Simulation summary

Crystal  Space group  System  Method  Remark  Result
Sc2MnRh3(11-20) slab  #164  8.8 Å thick film  AM05  -  density of states within about 0.2 eV of the Fermi level 0.614 states/eV per atom; spin polarisation near the Fermi level -10.46 %; largest spin moment on one atom 4.050 μB
Sn2O3  R-3  sheet, 2 layers  rVV10  -  ionization energy 5.5 eV
TiRh5Zn2  #139  neutral vacant Rh site (Va_Rh) (next to 8 Rh and 4 Ti), 32-atom host supercell  SOGGA  -  density of states within about 0.4 eV of the Fermi level 0.797 states/eV per atom
VSn3S4Te4  #156  P at the S position (P_S) (site 4 of 4), sublattice concentration 1/12  BEEF-vdW  doubtful: it includes the strain energy of another functional's geometry  substitution energy 1.6 eV
Pd4Au2Cu5(1 0 0) slab  #12  6.4 Å thick film  OFR2  doubtful  density of states within about 0.2 eV of the Fermi level 0.495 states/eV per atom
Ag7Cu  #123  -  PET-OMAD-S (machine-learned potential)  -  bulk modulus 117 GPa
TeSe2  #5  -  rVV10  doubtful: it relaxed to a cell whose proportions differ from the given one's by over 8%  hole mass (harmonic mean over directions) 0.168 m_e
CsCdTlCl6  P312  -  HSE06  -  lattice constant a 6.858 Å; lattice constant c 7.797 Å
ZnNbF6(11-20) slab  #148  10.5 Å thick film  HSE06  -  computed smallest direct gap 0.313 eV
Fe3Pd4Ni  #139  -  HISS  -  computed band gap 0.0 eV
UN2(1 1 1) slab  #225  15.1 Å thick film  mTASK  -  ionization energy 5.1 eV
TaRu3B  #221  W at the Ta position (W_Ta), sublattice concentration 1/8  PBEsol  -  density of states within about 0.4 eV of the Fermi level 0.316 states/eV per atom
Ti2Pt3Zn(1 0 0) slab  #12  8.2 Å thick film  r2SCAN+rVV10  -  magnetic moment 0.1 μB per atom
KLaZr2O6  #12  -  PBEsol  -  bulk modulus 82 GPa
LaPtAlO6  #149  -  PBEsol  -  density of states within about 0.4 eV of the Fermi level 0.652 states/eV per atom
TiV2Mo(1 1 0) slab  #216  8.6 Å thick film  LDA  -  work function 4.9 eV
CdZnSiO4  #8  neutral vacant Cd site (Va_Cd) (6-fold site), 28-atom host supercell  BLYP+D3  -  computed widest gap near the Fermi level 2.092 eV; computed gap between filled and empty levels 0.000 eV
hexagonal Rb2GeF6  #186  neutral vacant Ge site (Va_Ge), 36 atoms per supercell, pure elements as reference  HSE06  doubtful: it includes the strain energy of another functional's geometry  formation energy 15.8 eV
YSiTe3  #162  two-dimensional (2D) nanosheet, layer count 1  HSE06+D3  -  electron affinity 4.5 eV
MgSn2As2(11-20) slab  #166  6.1 Å thick film  MACE-MPA-0 (machine-learned potential)  -  surface energy 0.5 J/m²
Y2GeCl2  R-3m  neutral Cl vacancy, 35-atom cell, from the pure elements  rVV10  -  formation energy 4.4 eV
Sc10Ge3Te3  #157  As at the Ge position (As_Ge), sublattice concentration 1/9  PBEsol  -  density of states within about 0.4 eV of the Fermi level 0.789 states/eV per atom
Mg26SnTe27  #216  -  HSE06  -  lattice constant a 19.47 Å
Cr3Si-type V3Pt  -  Ta at the vanadium position (Ta_V), sublattice concentration 1/24  PBEsol  -  substitution energy 0.2 eV
NaBa4CuC2O10  I-42m  neutral O interstitial, 36-atom cell  GW (G0W0@r2SCAN)  -  computed widest gap near the Fermi level 3.562 eV; computed gap between filled and empty levels 3.562 eV
WMo2Se6  -  neutral antisite Mo on the Se sublattice (Mo_Se) (next to 2 Mo and 1 W) in a sheet, 27-atom host supercell  HSE06  doubtful  computed widest gap near the Fermi level 1.306 eV
Co2PtNi2  -  (10-11) film, about 9 Å thick (on the ordered crystal's own axes), with Mn for the outermost Co  PBEsol+SOC  -  density of states within about 0.2 eV of the Fermi level 1.262 states/eV per atom; largest spin moment on one atom 3.704 μB; largest orbital moment on one atom, in size 0.098 μB
TaNi5(1 1 0) slab  #12  12.8 Å thick film  vdW-DF3-opt2  -  density of states within about 0.2 eV of the Fermi level 0.869 states/eV per atom
LaAg3Sb2(10-10) slab  #164  16.0 Å thick film  r2SCAN+D3(BJ)  -  surface energy 1.1 J/m²
K2NbRuO6  #225  neutral vacant Nb site (Va_Nb), 40-atom host supercell  mBEEF  doubtful  density of states within about 0.4 eV of the Fermi level 0.269 states/eV per atom
InBiO2  #166  -  r2SCAN  -  formation energy -1.4 eV per atom
YCoAl2  -  film, in (001) orientation,, around 14 Å in thickness  HSE06  -  computed band gap 0.0 eV